Calculated properties

4H-carborundum, Si_{C}–Mg_{Si} center, on the quasi-cubic site of C and the quasi-cubic site of Si, net spin 1 μB at charge -1 and 0 μB at charge -2 by DD-r²SCAN (remark: the pair isn't bound at some charges; such values missed their lab check) → full width at half maximum of the emission band at 0 K for electron capture at charge -1 0.37 eV, emission bandwidth at 0 K for hole capture by a center of charge -2 0.37 eV
monoclinic HfO2 in P21/c, Si on Hf's site next to W on Hf's site, net spin 1 μB at charge +1 and 2 μB at charge 0, in a metastable form at charge 0 by r2SCAN meta-GGA (remark: the host also self-traps holes; such values missed their lab check) → emission bandwidth at 0 K for hole capture by a center of charge 0 0.51 eV
monoclinic gallium sesquioxide, Ir_{Ga} defect, on the Ga site with 6 O neighbours at a mean 2.00 Å, net spin 2 μB at charge +2 and 1 μB at charge +1 by DD-r²SCAN (remark: such values missed their lab check) → full width at half maximum of the emission band at 0 K for electron capture at charge +2 0.52 eV
c-elemental silicon, O_{i}–N_{i} center, net spin 1 μB at charge 0 and 0 μB at charge -1 by r2SCAN meta-GGA (remark: one charge is never the lowest (negative U); such values missed their lab check) → emission bandwidth at 0 K for hole capture by a center of charge -1 0.13 eV